Computed values

1. bare NiSi(010), in the setting Pnma, whose b is the shortest axis, surface Ni atom (bonded to 4 Si, and to N of the adsorbate; 0.7 Å above the adsorbate-free surface's top heavy atom) beside intact adsorbed Ta(NtBu)(NEt2)3, coverage 0.44 per nm²: r2SCAN ΔSCF on r2SCAN+rVV10 geometries (remark: its lab check passed, but had no case like this; the thin slab distorts; the surface is metastable, as it has a lower form; its calibration, in a metal, may not carry over) core-level Ni 2p3/2 binding energy (from the Fermi level, calibrated to one measured line) 853.05 eV